Calculated properties

With vdW-DF-cx, we obtain for Sr substituting for Mo (site 1 of 2) in MoN (P63/mmc) (1 in 16) a DOS within ~0.4 eV of EF of 0.400 states/eV per atom. With PBEsol, we obtain for a neutral Re vacancy (6-fold site) in Re3P4 (P-1) (35-atom cell) a DOS within ~0.4 eV of EF of 0.361 states/eV per atom. With rSCAN, we obtain for the Hf-Pt-Pb compound Hf₂PtPb (P4/mmm, no. 123) a DOS within ~0.4 eV of EF of 0.821 states/eV per atom. Calculations on P substituting for S (site 2 of 3) in MoVS3Se (Pmm2) (1 in 12) with MGGAC yield a DOS within ~0.4 eV of EF of 0.410 states/eV per atom.